With r2SCAN meta-GGA, we obtain for a monoclinic Ir5Fe(010) slab [Cm] (4.1 Å thick film) a ⟨d_NN⟩ of 2.474 Å, an extent of the slab's atomic coordinates along the surface normal of 2.549 Å and a minimum interatomic distance of 2.390 Å.
Calculations on an orthorhombic AgUCsSe3(110) slab [Cmcm] (12.1 Å thick film) with DFT (PBEsol) yield a ⟨d_NN⟩ of 2.751 Å, an extent of the slab's atomic coordinates along the surface normal of 10.89 Å and a minimum interatomic distance of 2.492 Å.
Calculations on an orthorhombic Co3Fe2Mn(100) slab [Cmmm] (8.3 Å thick film) with r2SCAN meta-GGA yield a ⟨d_NN⟩ of 2.392 Å, an extent of the slab's atomic coordinates along the surface normal of 7.800 Å and a minimum interatomic distance of 2.335 Å.
With HSE06 hybrid DFT, we obtain for a monoclinic LuRb3F6(010) slab [C2/m] (6.6 Å thick film) a ⟨d_NN⟩ of 2.299 Å, an extent of the slab's atomic coordinates along the surface normal of 5.087 Å and a minimum interatomic distance of 2.096 Å.
With r2SCAN meta-GGA, we obtain for a tetragonal Ir2Ta(101) slab [I41/amd] (7.7 Å thick film) a ⟨d_NN⟩ of 2.613 Å, an extent of the slab's atomic coordinates along the surface normal of 6.703 Å and a minimum interatomic distance of 2.527 Å.
Calculations on a cubic GaCo2Ir(110) slab [F-43m] (8.2 Å thick film) with r2SCAN meta-GGA yield a ⟨d_NN⟩ of 2.489 Å, an extent of the slab's atomic coordinates along the surface normal of 6.599 Å and a minimum interatomic distance of 2.447 Å.
With DFT (PBEsol), we obtain for an orthorhombic Zn2CaSb2(010) slab [Amm2] (12.9 Å thick film) a ⟨d_NN⟩ of 2.744 Å, an extent of the slab's atomic coordinates along the surface normal of 14.83 Å and a minimum interatomic distance of 2.546 Å.
Calculations on a (10-10) film of ZnAgHf (film thickness ~13 Å, plane indexed on the ordered lattice, Cd replacing the outermost Ag atoms) with DFT (PBEsol) yield a ⟨d_NN⟩ of 2.752 Å, a vertical distance between the top and bottom atoms of 12.16 Å and a nearest-neighbour distance from a substitution site to the rest of the slab of 2.779 Å.
With r2SCAN meta-GGA, we obtain for the (101) surface of Mg5Y [P4/mmm] (13.3 Å film) a ⟨d_NN⟩ of 3.110 Å, an extent of the slab's atomic coordinates along the surface normal of 12.13 Å and a minimum interatomic distance of 3.008 Å.
Calculations on the (0001) surface of Rh2Cu2Zn3 [R-3m] (12.0 Å film) with r2SCAN meta-GGA yield a ⟨d_NN⟩ of 2.472 Å, an extent of the slab's atomic coordinates along the surface normal of 10.69 Å and a minimum interatomic distance of 2.383 Å.
Calculations on the (100) surface of CaIrB [C2/m] (10.5 Å film) with r2SCAN meta-GGA yield a ⟨d_NN⟩ of 2.293 Å, an extent of the slab's atomic coordinates along the surface normal of 9.030 Å and a minimum interatomic distance of 1.950 Å.
Calculations on a hexagonal Ni3Mg2As(10-10) slab [P63/mmc] (4.3 Å thick film) with r2SCAN meta-GGA yield a ⟨d_NN⟩ of 2.468 Å, an extent of the slab's atomic coordinates along the surface normal of 2.954 Å and a minimum interatomic distance of 2.335 Å.
With HSE06 hybrid DFT, we obtain for a monoclinic Sn2SrCs2S4(110) slab [C2/m] (7.9 Å thick film) a ⟨d_NN⟩ of 2.712 Å, an extent of the slab's atomic coordinates along the surface normal of 7.097 Å and a minimum interatomic distance of 2.417 Å.
Calculations on a monoclinic Ag2Pt(100) slab [P2/m] (13.9 Å thick film) with r2SCAN meta-GGA yield a ⟨d_NN⟩ of 2.787 Å, an extent of the slab's atomic coordinates along the surface normal of 11.97 Å and a minimum interatomic distance of 2.707 Å.
With r²SCAN+D3(BJ), we obtain for a sheet of HfNbS2Te2 [P2/m] (1 layer) a ⟨d_NN⟩ of 2.609 Å, a vertical distance between the top and bottom atoms of 3.830 Å, a unit cell dimension a of 3.586 Å and a lattice parameter b of 6.344 Å.
Calculations on the (010) surface of CuSbSe [Pnma] (10.2 Å film) with r2SCAN meta-GGA yield a ⟨d_NN⟩ of 2.429 Å, an extent of the slab's atomic coordinates along the surface normal of 8.717 Å and a minimum interatomic distance of 2.330 Å.
With r2SCAN meta-GGA, we obtain for an orthorhombic Ni2Y3Si2(010) slab [Immm] (8.1 Å thick film) a ⟨d_NN⟩ of 2.510 Å, an extent of the slab's atomic coordinates along the surface normal of 6.318 Å and a minimum interatomic distance of 2.235 Å.
Calculations on an orthorhombic ZnHg4Se4Te(010) slab [Imm2] (8.7 Å thick film) with r2SCAN meta-GGA yield a ⟨d_NN⟩ of 2.575 Å, an extent of the slab's atomic coordinates along the surface normal of 7.188 Å and a minimum interatomic distance of 2.466 Å.
With HSE06 hybrid DFT, we obtain for the (001) surface of tetragonal YNbO4 [I41/a] (13.6 Å film) a ⟨d_NN⟩ of 1.926 Å, an extent of the slab's atomic coordinates along the surface normal of 12.81 Å and a minimum interatomic distance of 1.817 Å.
With HSE06 hybrid DFT, we obtain for the (100) surface of RbClF [I4/mmm] (7.9 Å film) a ⟨d_NN⟩ of 2.351 Å, an extent of the slab's atomic coordinates along the surface normal of 5.926 Å and a minimum interatomic distance of 2.015 Å.
With r2SCAN meta-GGA, we obtain for a monoclinic Au4PdSc(010) slab [C2/m] (17.3 Å thick film) a ⟨d_NN⟩ of 2.823 Å, an extent of the slab's atomic coordinates along the surface normal of 15.91 Å and a minimum interatomic distance of 2.822 Å.
Calculations on a tetragonal Pd7ScAs2(100) slab [I4/mmm] (6.0 Å thick film) with r2SCAN meta-GGA yield a ⟨d_NN⟩ of 2.533 Å, an extent of the slab's atomic coordinates along the surface normal of 4.151 Å and a minimum interatomic distance of 2.438 Å.
Calculations on an orthorhombic NiBaGe(001) slab [Cmce] (15.4 Å thick film) with r2SCAN meta-GGA yield a ⟨d_NN⟩ of 2.595 Å, an extent of the slab's atomic coordinates along the surface normal of 14.10 Å and a minimum interatomic distance of 2.202 Å.
With r2SCAN meta-GGA, we obtain for a rhombohedral PtIrBa6(11-20) slab [R-3] (7.6 Å thick film) a ⟨d_NN⟩ of 2.924 Å, an extent of the slab's atomic coordinates along the surface normal of 6.340 Å and a minimum interatomic distance of 2.755 Å.
Calculations on a monoclinic BiCuO3(001) slab [P21/c] (4.2 Å thick film) with HSE06 hybrid DFT yield a ⟨d_NN⟩ of 1.873 Å, an extent of the slab's atomic coordinates along the surface normal of 2.762 Å and a minimum interatomic distance of 1.784 Å.
With r2SCAN meta-GGA, we obtain for a rhombohedral AuNi2PtSc4(11-20) slab [R-3m] (6.8 Å thick film) a ⟨d_NN⟩ of 2.683 Å, an extent of the slab's atomic coordinates along the surface normal of 4.681 Å and a minimum interatomic distance of 2.532 Å.
Calculations on a hexagonal CuCaAs(11-20) slab [P-6m2] (6.1 Å thick film) with r2SCAN meta-GGA yield a ⟨d_NN⟩ of 2.509 Å, an extent of the slab's atomic coordinates along the surface normal of 4.370 Å and a minimum interatomic distance of 2.291 Å.
With r2SCAN meta-GGA, we obtain for a tetragonal La2Mg(110) slab [P4/mmm] (5.3 Å thick film) a ⟨d_NN⟩ of 3.337 Å, an extent of the slab's atomic coordinates along the surface normal of 3.080 Å and a minimum interatomic distance of 3.317 Å.
Calculations on the (101) surface of V4MoIr5 [P4/mmm] (8.1 Å film) with r2SCAN meta-GGA yield a ⟨d_NN⟩ of 2.503 Å, an extent of the slab's atomic coordinates along the surface normal of 7.270 Å and a minimum interatomic distance of 2.321 Å.
Calculations on a tetragonal CuPt2Co(110) slab [P4/mmm] (5.7 Å thick film) with r2SCAN meta-GGA yield a ⟨d_NN⟩ of 2.610 Å, an extent of the slab's atomic coordinates along the surface normal of 3.810 Å and a minimum interatomic distance of 2.589 Å.
Calculations on a (010) film of PtAg3 (about 8 Å thick ({110} on the underlying cubic axes), with Cd for the outermost Ag) with DFT (PBEsol) yield a ⟨d_NN⟩ of 2.748 Å, a vertical distance between the top and bottom atoms of 7.260 Å and a nearest-neighbour distance from a substitution site to the rest of the slab of 2.761 Å.
Calculations on a rhombohedral NiRuWSi3(11-20) slab [R3m] (5.8 Å thick film) with r2SCAN meta-GGA yield a ⟨d_NN⟩ of 2.318 Å, an extent of the slab's atomic coordinates along the surface normal of 3.940 Å and a minimum interatomic distance of 2.198 Å.